Calculated properties

amorphous InGaZnO_x (In/Ga/Zn molar ratio 3/2/1), O atom (bonded to 2 In and 1 Zn at 1.92 to 2.11 Å), defect-free, melt-quenched sample 3 | r2SCAN with semicore states (remark: such values missed their lab check; a learned potential made the glass) | quadrupole coupling C_Q of ¹⁷O 3.63 MHz